First-principles data

amorphous InGaZnO_x (In/Ga/Zn molar ratio 5/1/3), O atom (bonded to 3 In and 1 Zn; 3.20 Å from the defect) at interstitial H (charge -1; as H on metal; nearest metals In at 2.0 Å, In at 2.0 Å, Zn at 2.6 Å, Zn at 3.0 Å and Ga at 3.2 Å); r²SCAN (remark: such values missed their lab check; a learned potential made the glass; usually not the lowest form at this charge); C_Q(¹⁷O): -1.44 MHz; electric-field-gradient (EFG) asymmetry η: 0.69
gaseous GaMe2(SMe), name: (methanethiolato)dimethylgallium; binary-encounter-Bethe (BEB) theory on Hartree-Fock orbitals with an ωB97M-V threshold (remark: this method missed its lab check); maximum total EI cross section: 15.6 Å²
bare, unpassivated (10-10) GaN, surface Ga atom (bonded to 3 N, and to Cl of the adsorbate; 0.1 Å below the adsorbate-free surface's top heavy atom) beside reacted AlMe2Cl (split into CH3AlCl (on Ga and N) and CH3 (on Ga)), θ = 1.01 nm⁻²; HSE06 ΔSCF on r2SCAN+rVV10 geometries (remark: its lab check passed, but had no case like this; other products may be lower); gallium 2p3/2 core-electron binding energy shift (ΔCEBE) from the same level in the substrate: 0.55 eV
8-formula-unit BaTiO3 perovskite supercell with 6 Y substituted for Ba and 6 Al for Ti, single SQS, relaxed to zero stress; LDA (remark: not checked against measurements); total energy relative to the perovskite end members (0.25 BaTiO3 + 0.75 YAlO3): 305.5 meV per formula unit
OH/H-terminated Si(100)-(2×1) (one of each per dimer, all OH on the same side of the dimer row), C atom (in a molecule with no bond to the surface; bonded to H, C and N; C-C 1.37 Å, C-N 1.38 Å) of intact adsorbed imidazole, θ = 0.85 nm⁻²; r2SCAN+rVV10 (remark: the surface is metastable, as it has a lower form); carbon–hydrogen bond length: 1.08 angstrom; height above the topmost non-hydrogen atom of the adsorbate-free surface: 2.5 angstrom
rearranged form of bare monoclinic HfO2(001), then modified (O replaced by 2 Br: 0.9 per nm²), recoil ejection of Br from the surface, kick along the outward normal to the Br atom, which has 1 Br-Hf bond to the surface and is outermost, 1.06 nm² cell at 0 K, one trajectory after a recoil of 6.005 eV; r2SCAN molecular dynamics (remark: the fragment may still share charge with the slab where its flight was stopped); Br rise (t = 14.9 fs): 0.55 angstrom; Br rise (t = 30.66 fs): 1.09 angstrom; Br rise (t = 45.26 fs): 1.53 angstrom; Br rise (t = 63.26 fs): 2.01 angstrom; Br rise (t = 84.26 fs): 2.50 angstrom; Br rise (t = 111.26 fs): 3.05 angstrom
amorphous In-Ga-Zn oxide (In:Ga:Zn = 1:3:2), O atom (neighbours Ga at 1.82 Å (which has 4 O), Zn at 2.07 Å (4 O), Zn at 2.15 Å (5 O), In at 2.22 Å (5 O); 3.13 Å from the defect) at an O vacancy holding one H (charge -1; as H on metal; the missing O was bonded to 2 Ga and 2 Zn; nearest metals Ga at 1.8 Å, Zn at 2.2 Å, Ga at 2.4 Å, Zn at 3.3 Å and Ga at 3.6 Å); r²SCAN (remark: not checked against measurements; a learned potential made the glass; metals trap two of the electrons, and in HSE06 such forms are almost never as stable as charge +1; without the cell's charged background, about 0.2 eV higher per unit of positive charge; with the core hole its sign may differ); initial-state O 1s core-level binding energy shift relative to the O average in the defect-free film: -0.65 eV; initial-state oxygen 1s core-electron binding energy minus that of the same atom without the defect: -1.22 eV
adsorbed RuH2(PF3)4 on the aluminum-terminated (100) surface of RuAl already bearing 4.3 C2H5 per square nanometer, in-plane cell area 1.61 nm²; optB88-vdW//rev-vdW-DF2 (remark: the same calculation in rev-vdW-DF2 missed its lab check on clean surfaces; an adsorbed state may be short-lived; only a state on top of the layer, and a chemisorbed one may have been missed); binding energy to the surface (negative if bound): -0.75 eV
Si-O bond breaking by HF(aq) in SiO2 modeled as a SiF3-OSiH3 cluster, with 1 more explicit water and 1 M etchant, adduct-forming associative path; ωB97M-V/C-PCM//B3LYP-D4 (remark: this method missed its lab check; no saddle was found, so a constrained structure stands in for it); G_rel of the 3rd TS (Si-O bond-breaking step, T = 25 °C, zero at isolated reactants): 40.4 kJ/mol
2nd intermediate of Ga-As scission in GaAs wet etching (etchant HCl, water solvent, cluster model Ga(OH)2(H2O)-AsH2), 3 further explicit waters, etchant at 1 mol/L, its parts already together, a path on which the metal first binds the new group; at this point: with the bond whole and a new group other than water on the metal; B3LYP-D4/C-PCM; Ga–As_LG distance (LG: leaving group): 2.789 angstrom; d(Ga–Cl) of the new bond: 2.242 angstrom; angle of the new bond relative to the bond to the leaving group: 92 deg
O-site Cl dopant in amorphous InGaZnO (In/Ga/Zn = 4/1/1), O site, d(O–In) = 2.12, 2.15, 2.17, 2.20 Å in the pristine structure; r²SCAN (remark: a learned potential made the glass; not checked against measurements; one site in one model; includes a lasting rearrangement of the glass); energy change on filling the oxygen vacancy from ½Cl2 (charge 0 before and +1 after, Fermi level at the conduction band edge, negative if favourable): -2.40 eV; energy change on filling the oxygen vacancy from ½Cl2 (charge +2 before and +1 after, Fermi level at the conduction band edge, negative if favourable): -0.91 eV
decomposition of Al(CH3)2Cl* to Al(CH3)Cl* + CH3* on acac-covered Al/Sc-terminated Al3Sc(111) at 2.5 acac/nm², 2.03 nm² cell, acac: acetylacetonate; harmonic transition-state theory on rev-vdW-DF2 (remark: this method missed its lab check on clean surfaces' barriers; the barrier may be too high, as the path starts above the reactants' lowest state; may be too fast, as any rise to the separated fragments isn't counted); log10 kf(200 °C) in s⁻¹: 0.6; log10 kf(300 °C) in s⁻¹: 2.7; log10 kf(400 °C) in s⁻¹: 4.1; log10 of the probability of reaction per impinging gas molecule at 300 °C, provided the layer does not block it: -4.1
4H-silicon carbide, complex of an arsenic dopant on a silicon site and a nitrogen interstitial defect, global-minimum configuration found for each charge state; HSE06 (remark: not checked against measurements); lowest eigenvalue of the elastic dipole tensor in charge state 0 (positive for lattice expansion): 4.4 eV; median of the three elastic dipole tensor eigenvalues for the defect with charge 0 (positive when the crystal tends to expand): 12.5 eV; maximum eigenvalue of the elastic dipole tensor Pij for q = 0 (positive = expansive): 34.9 eV
the gas-phase protolysis MoO2Br2 + CH3C(O)OH → MoO2(CH3C(O)O)Br + HBr; ωB97X-D3(BJ); activation entropy ΔS‡ at 298 K and 1 bar for the singlet pathway from isolated reactants: -175.7 J/(mol K); ΔZPE‡ (singlet, relative to separated reactants): -8.8 kJ/mol
Si-CH3-capped amorphous SiO2 with 4.1 groups per nm², one impact of a neutral 25 eV Ar atom, normally incident, offset 0.1 Å from the centre of the widest interatomic gap at the top, straight-line path 1.83 Å from one O 1.7 Å below the top and 1.53 Å from a second O 2.5 Å below the top, Ts = 0 K, depth positive into the host from its highest atom, negative above; r2SCAN molecular dynamics (remark: the total energy wasn't well conserved; one trajectory, not a mean; a learned potential made the glass); total kinetic energy of the slab atoms after 38.8 fs: 3.16 eV; total kinetic energy of the slab atoms after 44.8 fs: 5.98 eV; total kinetic energy of the slab atoms after 127.3 fs: 6.53 eV; total kinetic energy of the slab atoms after 286.3 fs: 7.37 eV; total kinetic energy of the slab atoms after 467.8 fs: 6.01 eV; total kinetic energy of the slab atoms after 637.3 fs: 4.48 eV
Cl on O's site in amorphous Ga-Zn oxide (Ga:Zn = 5:1); DD-PBE0 (remark: a learned potential made the glass; not checked against measurements); SD of the (+1/-1) CTL over sites: 0.37 eV
gaseous MoO2ClI, name: chloroiododioxomolybdenum; binary-encounter-Bethe (BEB) theory on G0W0 levels//ωB97X-D3(BJ) (remark: not checked against measurements); electron-impact ionisation rate coefficient for Maxwellian electrons at kT = 2 eV: 3.3e-16 m³/s; electron-impact ionisation rate coefficient for Maxwellian electrons at kT = 3 eV: 3e-15 m³/s; electron-impact ionisation rate coefficient for Maxwellian electrons at kT = 5 eV: 2e-14 m³/s; electron-impact ionisation rate coefficient for Maxwellian electrons at kT = 10 eV: 1.1e-13 m³/s
electron-impact ionization of the gaseous tetrahydrofuran adduct of TiCl4 yielding the THF cation, neutral TiCl4 and 2 electrons, thf: tetrahydrofuran; B2GP-PLYP-D3(BJ)//ωB97X-D3(BJ) (remark: not checked against measurements); minimum energy thermochemically required for the reaction at 0 K: 9.98 eV
amorphous In-Ga-Zn oxide (In:Ga:Zn = 1:2:1), Ga atom (neighbours O at 1.89, 1.90, 1.93 and 2.25 Å; H at 1.62 Å; nearest metal Zn at 2.91 Å; 1.62 Å from the defect) at an O vacancy holding two H (charge 0; as two H on metals; the missing O was bonded to 2 Ga and 1 Zn; nearest metals Ga at 1.7 Å, Zn at 2.6 Å, Ga at 2.6 Å, Ga at 3.1 Å and Ga at 3.1 Å); LAK on r2SCAN geometries (remark: such values missed their lab check; a learned potential made the glass; includes a lasting rearrangement of the glass); ⁷¹Ga quadrupolar coupling constant C_Q: 25.8 MHz; electric-field-gradient (EFG) asymmetry η: 0.38
shorted metal-ferroelectric-metal structure of Pca2_1 ZrO2(111) with Ru(0001) as top and bottom electrodes, 6 cation planes thick, hcp Ru strained to fit the film, abrupt single-domain model, polarization counted from cubic fluorite, with 1/2 N added for each outermost cation at its top interface, at the top electrode; PBEsol with a finer k-mesh on r2SCAN+rVV10 geometries (remark: the same calculation in r2SCAN+rVV10 missed its lab check; includes any change in the interface's bonding); change in electron Schottky barrier height on polarization reversal (P away from minus toward the electrode): -0.13 eV
β-Si3N4 (0001) surface without adsorbates, Hf atom (bonded to 4 N, and to 3 N of the surface) of intact adsorbed Hf(NEtMe)4, θ = 0.67 nm⁻²; r2SCAN ΔSCF on r2SCAN+rVV10 geometries (remark: not checked against measurements; the surface is metastable, as it has a lower form; partly dissociated, with a bond stretched by over 18%; less sure for a transition metal in a compound); Hf 4f7/2 initial-state shift vs. Hf bonded to 4 N in gas-phase Hf(NEtMe)4: 3.22 eV
interfacial N dangling bond backed by three Ga, with F added, in SiO2 on the polar faces of GaN, 1.0 Å from the SiO2/N-face GaN(000-1) interface (interface 2), on the GaN side; HSE06 (remark: one site in one model; the site was built around H, so may be tight; a lower structure may be missing; not checked against measurements); passivation energy referenced to molecular F2 (negative = exothermic, EF at mid-gap of GaN): -1.23 eV; ΔE_pass for HF → 1/2 H2 passivation (exothermic < 0), EF at midgap of GaN: 1.68 eV
gas-phase ion-pair formation e⁻ + SiCl2(NMe2)2 → SiCl2(NMe2)⁻ + NMe2⁺ (rearranged) + e⁻; r2SCAN-D4//ωB97X-D3(BJ) (remark: not checked against measurements); minimum energy thermochemically required for the reaction at 0 K: 7.72 eV
amorphous In-Ga mixed oxide with a molar In-to-Ga ratio of 3:1, O atom (bonded to 2 In and 1 Ga; to 3 In and 1 Ga without the defect; 3.00 Å from the defect) at interstitial H (charge -1; as a hydroxyl; nearest metals Ga at 2.3 Å, Ga at 2.4 Å, In at 2.8 Å, In at 3.0 Å and In at 3.1 Å); LAK on r2SCAN geometries (remark: such values missed their lab check; a learned potential made the glass; it may ionize in a larger cell; metals trap two of the electrons, and in HSE06 such forms are almost never as stable as charge +1); C_Q(¹⁷O): 2.93 MHz